Calculated properties

HSE06 predicts that a nearest-neighbor Ge_Al–Sc_Al pair in wurtzite AlN (charge 0, spin 1/2, about C1 symmetry, nucleus: Al with 4 N at 1.88 to 1.89 Å, 3.17 Å from the atom with the most spin) (remark: this charge is never the stable one) has a quadrupole coupling eQVzz/h of ²⁷Al of 1.70 MHz, a field-gradient asymmetry η of 0.32, a net spin on the atom (in its Voronoi cell) of 0.013 electrons, a net s spin on the atom (in its PAW sphere) of 0.003 electrons, a net p spin on the atom (in its PAW sphere) of 0.004 electrons and a net d spin on the atom (in its PAW sphere) of 0.001 electrons.
DD-PBE0 on HSE06 geometries gives the point defect Auᵢ in alpha-Al₂O₃ (charge 0, spin 1/2, about C1 symmetry, nucleus: Al with 5 O at 1.77 to 1.99 Å, 2.41 Å from the atom with the most spin) (remark: this charge is never the stable one; the sign means little, as η is near 1) a quadrupole coupling eQVzz/h of ²⁷Al of 5.82 MHz.